Simulation summary

Q: What does r²SCAN give for orthorhombic Rh₅Ga₂Al in Pbam?
A: The mean atoms-in-molecules (AIM) charge on Rh is -0.69 e, the mean atoms-in-molecules (AIM) charge on Ga is 0.68 e and the mean atoms-in-molecules (AIM) charge on Al is 2.09 e.

Task: estimate the r²SCAN result for tetragonal ZrNi₉Sb₂ in P4/mmm.
Answer: mean atoms-in-molecules (AIM) charge on Zr 1.58 e, mean atoms-in-molecules (AIM) charge on Ni -0.24 e and mean atoms-in-molecules (AIM) charge on Sb 0.28 e

Q: What does r2SCAN+rVV10 give for triclinic C₅H₆AgN₃O₃ in P1?
A: The mean atoms-in-molecules (AIM) charge on Ag is 0.64 e, the mean atoms-in-molecules (AIM) charge on C is 0.29 e, the mean atoms-in-molecules (AIM) charge on O is -0.57 e, the mean atoms-in-molecules (AIM) charge on N is -0.55 e and the mean atoms-in-molecules (AIM) charge on H is 0.21 e.

Task: estimate the r²SCAN result for orthorhombic Sc₂Cu₃ in Fdd2.
Answer: mean atoms-in-molecules (AIM) charge on Sc 1.51 e and mean atoms-in-molecules (AIM) charge on Cu -1.00 e

Q: What does r²SCAN give for Sc3Zr2N4 in R-3m?
A: The mean atoms-in-molecules (AIM) charge on Sc is 1.51 e, the mean atoms-in-molecules (AIM) charge on Zr is 2.00 e and the mean atoms-in-molecules (AIM) charge on N is -1.98 e.

Task: estimate the r²SCAN result for Ag2Mo3O9(SeO3) in P21/c.
Answer: mean atoms-in-molecules (AIM) charge on Ag 0.84 e, mean atoms-in-molecules (AIM) charge on Mo 2.76 e, mean atoms-in-molecules (AIM) charge on Se 2.11 e and mean atoms-in-molecules (AIM) charge on O -1.01 e

Task: estimate the r²SCAN result for YScRuPt in P4mm.
Answer: mean atoms-in-molecules (AIM) charge on Y 1.61 e, mean atoms-in-molecules (AIM) charge on Sc 1.59 e, mean atoms-in-molecules (AIM) charge on Ru -1.55 e and mean atoms-in-molecules (AIM) charge on Pt -1.64 e

Q: What does r2SCAN+rVV10 give for monoclinic Rb₂UO₂Cl₄ in C2/m?
A: The mean atoms-in-molecules (AIM) charge on Rb is 0.88 e, the mean atoms-in-molecules (AIM) charge on U is 2.87 e, the mean atoms-in-molecules (AIM) charge on O is -0.94 e and the mean atoms-in-molecules (AIM) charge on Cl is -0.69 e.

Q: What does r²SCAN give for rhombohedral rubidium hexafluororuthenate(V) in R-3m?
A: The mean atoms-in-molecules (AIM) charge on Rb is 0.95 e, the mean atoms-in-molecules (AIM) charge on Ru is 2.54 e and the mean atoms-in-molecules (AIM) charge on F is -0.58 e.

Q: What does r²SCAN give for monoclinic Mg₈AgZn₂ in C2/m?
A: The mean atoms-in-molecules (AIM) charge on Mg is 1.34 e, the mean atoms-in-molecules (AIM) charge on Ag is -3.70 e and the mean atoms-in-molecules (AIM) charge on Zn is -3.50 e.

Task: estimate the r2SCAN+rVV10 result for rhombohedral C₁₈H₄₈GeSi₄ in R3.
Answer: mean atoms-in-molecules (AIM) charge on Ge -0.67 e, mean atoms-in-molecules (AIM) charge on Si 2.32 e, mean atoms-in-molecules (AIM) charge on C -0.50 e and mean atoms-in-molecules (AIM) charge on H 0.01 e

Task: estimate the r²SCAN result for orthorhombic La₃Pd₃Cu₂ in Cmcm.
Answer: mean atoms-in-molecules (AIM) charge on La 1.45 e, mean atoms-in-molecules (AIM) charge on Pd -1.14 e and mean atoms-in-molecules (AIM) charge on Cu -0.46 e

Q: What does r²SCAN give for monoclinic CaAu₃AlSn in C2/c?
A: The mean atoms-in-molecules (AIM) charge on Ca is 1.45 e, the mean atoms-in-molecules (AIM) charge on Au is -1.28 e, the mean atoms-in-molecules (AIM) charge on Al is 1.93 e and the mean atoms-in-molecules (AIM) charge on Sn is 0.45 e.

Task: estimate the r2SCAN+rVV10 result for hexagonal Cs₃OsN₃ in P6₃/m.
Answer: mean atoms-in-molecules (AIM) charge on Cs 0.80 e, mean atoms-in-molecules (AIM) charge on Os 1.27 e and mean atoms-in-molecules (AIM) charge on N -1.22 e

Task: estimate the r²SCAN result for tetragonal HfCoGa₅ in P4/mmm.
Answer: mean atoms-in-molecules (AIM) charge on Hf 1.39 e, mean atoms-in-molecules (AIM) charge on Co -0.55 e and mean atoms-in-molecules (AIM) charge on Ga -0.17 e

Task: estimate the r2SCAN+rVV10 result for trigonal RbPbMgCl₆ in P-31c.
Answer: mean atoms-in-molecules (AIM) charge on Rb 0.89 e, mean atoms-in-molecules (AIM) charge on Pb 1.50 e, mean atoms-in-molecules (AIM) charge on Mg 1.74 e and mean atoms-in-molecules (AIM) charge on Cl -0.69 e

Task: estimate the r²SCAN result for monoclinic AgBi₂S₃Cl in P2₁/m.
Answer: mean atoms-in-molecules (AIM) charge on Ag 0.50 e, mean atoms-in-molecules (AIM) charge on Bi 1.40 e, mean atoms-in-molecules (AIM) charge on S -0.87 e and mean atoms-in-molecules (AIM) charge on Cl -0.71 e

Q: What does r²SCAN give for orthorhombic NiCu₃ in Pmmm?
A: The mean atoms-in-molecules (AIM) charge on Ni is -0.07 e and the mean atoms-in-molecules (AIM) charge on Cu is 0.02 e.

Q: What does r²SCAN give for Y5PS5 in C2/m?
A: The mean atoms-in-molecules (AIM) charge on Y is 1.88 e, the mean atoms-in-molecules (AIM) charge on P is -2.04 e and the mean atoms-in-molecules (AIM) charge on S is -1.47 e.

Q: What does r²SCAN give for tetragonal LaNiRhSnSb in P4/nmm?
A: The mean atoms-in-molecules (AIM) charge on La is 1.56 e, the mean atoms-in-molecules (AIM) charge on Ni is -0.51 e, the mean atoms-in-molecules (AIM) charge on Rh is -0.85 e, the mean atoms-in-molecules (AIM) charge on Sn is 0.03 e and the mean atoms-in-molecules (AIM) charge on Sb is -0.23 e.

Q: What does r2SCAN+rVV10 give for orthorhombic Ba₃SnBr₂ in Immm?
A: The mean atoms-in-molecules (AIM) charge on Ba is 1.30 e, the mean atoms-in-molecules (AIM) charge on Sn is -2.10 e and the mean atoms-in-molecules (AIM) charge on Br is -0.90 e.

Task: estimate the r²SCAN result for cubic Ba₃Zn₅Sc₂O₁₁ in F-43m.
Answer: mean atoms-in-molecules (AIM) charge on Ba 1.55 e, mean atoms-in-molecules (AIM) charge on Zn 1.24 e, mean atoms-in-molecules (AIM) charge on Sc 2.09 e and mean atoms-in-molecules (AIM) charge on O -1.36 e

Task: estimate the r²SCAN result for rhombohedral Sc₄RhCu₂Zn in R-3m.
Answer: mean atoms-in-molecules (AIM) charge on Sc 1.51 e, mean atoms-in-molecules (AIM) charge on Rh -2.11 e, mean atoms-in-molecules (AIM) charge on Cu -1.30 e and mean atoms-in-molecules (AIM) charge on Zn -1.32 e

Q: What does r²SCAN give for tetragonal Sc₂Rh₄Pd₂B in I4/mmm?
A: The mean atoms-in-molecules (AIM) charge on Sc is 1.65 e, the mean atoms-in-molecules (AIM) charge on Rh is -0.59 e, the mean atoms-in-molecules (AIM) charge on Pd is -0.56 e and the mean atoms-in-molecules (AIM) charge on B is 0.20 e.

Task: estimate the r²SCAN result for triclinic YMo₆Se₄S₄ in P1.
Answer: mean atoms-in-molecules (AIM) charge on Y 2.01 e, mean atoms-in-molecules (AIM) charge on Mo 0.90 e, mean atoms-in-molecules (AIM) charge on Se -0.86 e and mean atoms-in-molecules (AIM) charge on S -1.00 e

Task: estimate the r²SCAN result for Sc3AlSe6 in Cmc21.
Answer: mean atoms-in-molecules (AIM) charge on Sc 1.81 e, mean atoms-in-molecules (AIM) charge on Al 2.23 e and mean atoms-in-molecules (AIM) charge on Se -1.27 e

Task: estimate the r²SCAN result for cubic Rb₂AgHgF₆ in Fm-3m.
Answer: mean atoms-in-molecules (AIM) charge on Rb 0.92 e, mean atoms-in-molecules (AIM) charge on Ag 1.18 e, mean atoms-in-molecules (AIM) charge on Hg 1.34 e and mean atoms-in-molecules (AIM) charge on F -0.73 e

Q: What does r2SCAN+U give for K2MnCl6 in Fm-3m?
A: The mean atoms-in-molecules (AIM) charge on K is 0.89 e, the mean atoms-in-molecules (AIM) charge on Mn is 1.66 e and the mean atoms-in-molecules (AIM) charge on Cl is -0.57 e.

Task: estimate the r²SCAN result for cubic V₆AlGe in Pm-3.
Answer: mean atoms-in-molecules (AIM) charge on V 0.29 e, mean atoms-in-molecules (AIM) charge on Al -0.30 e and mean atoms-in-molecules (AIM) charge on Ge -1.43 e

Task: estimate the r²SCAN result for monoclinic Mn₃Sc₃S₈ in C2/m.
Answer: mean atoms-in-molecules (AIM) charge on Mn 1.31 e, mean atoms-in-molecules (AIM) charge on Sc 1.89 e and mean atoms-in-molecules (AIM) charge on S -1.20 e

Q: What does r²SCAN give for Ca3Ga9Al2 in Immm?
A: The mean atoms-in-molecules (AIM) charge on Ca is 1.34 e, the mean atoms-in-molecules (AIM) charge on Ga is -0.58 e and the mean atoms-in-molecules (AIM) charge on Al is 0.62 e.

Task: estimate the r2SCAN+rVV10 result for orthorhombic Rb₂AuTaS₄ in Fddd.
Answer: mean atoms-in-molecules (AIM) charge on Rb 0.85 e, mean atoms-in-molecules (AIM) charge on Au -0.03 e, mean atoms-in-molecules (AIM) charge on Ta 2.00 e and mean atoms-in-molecules (AIM) charge on S -0.92 e